Simulation summary

- cubic MnNiRuAl [F$\bar{4}$3m]: DFT-r2SCAN ε$_2$ at 3 eV excluding the intraband (Drude) term 16, ε$_2$ at 5 eV excluding the intraband (Drude) term 7.9
- tetragonal YPt$_2$Al$_2$ [I4/mmm]: DFT-r2SCAN ε$_2$ at 3 eV excluding the intraband (Drude) term 5.9, ε$_2$ at 5 eV excluding the intraband (Drude) term 6.2
- tetragonal Ca$_2$IrPd$_3$As$_4$ [P$\bar{4}$m2]: DFT-r2SCAN ε$_2$ at 0.5 eV excluding the intraband (Drude) term 71, ε$_2$ at 0.75 eV excluding the intraband (Drude) term 50, ε$_2$ at 1 eV excluding the intraband (Drude) term 36, ε$_2$ at 1.25 eV excluding the intraband (Drude) term 25, ε$_2$ at 1.5 eV excluding the intraband (Drude) term 20, ε$_2$ at 2 eV excluding the intraband (Drude) term 11
- tetragonal CaPd$_2$As$_2$ [I4/mmm]: DFT-r2SCAN ε$_2$ at 0.5 eV excluding the intraband (Drude) term 32, ε$_2$ at 0.75 eV excluding the intraband (Drude) term 20, ε$_2$ at 1 eV excluding the intraband (Drude) term 14, ε$_2$ at 1.25 eV excluding the intraband (Drude) term 11, ε$_2$ at 1.5 eV excluding the intraband (Drude) term 11, ε$_2$ at 2 eV excluding the intraband (Drude) term 13
- MnP-type PdSi: DFT-r2SCAN ε$_2$ at 0.5 eV excluding the intraband (Drude) term 35, ε$_2$ at 0.75 eV excluding the intraband (Drude) term 19, ε$_2$ at 1 eV excluding the intraband (Drude) term 16, ε$_2$ at 1.25 eV excluding the intraband (Drude) term 12, ε$_2$ at 1.5 eV excluding the intraband (Drude) term 12, ε$_2$ at 2 eV excluding the intraband (Drude) term 18
- orthorhombic NbV$_6$W$_5$ [Immm]: DFT-r2SCAN ε$_2$ at 0.5 eV excluding the intraband (Drude) term 37, ε$_2$ at 0.75 eV excluding the intraband (Drude) term 21, ε$_2$ at 1 eV excluding the intraband (Drude) term 22, ε$_2$ at 1.25 eV excluding the intraband (Drude) term 22, ε$_2$ at 1.5 eV excluding the intraband (Drude) term 23, ε$_2$ at 2 eV excluding the intraband (Drude) term 25
- tetragonal MnFeCo$_2$ [P4/mmm]: DFT-r2SCAN ε$_2$ at 3 eV excluding the intraband (Drude) term 22, ε$_2$ at 5 eV excluding the intraband (Drude) term 6.7
- ErRh3B2 [P6/mmm, #191]: DFT-r2SCAN ε$_2$ at 3 eV excluding the intraband (Drude) term 13, ε$_2$ at 5 eV excluding the intraband (Drude) term 8.1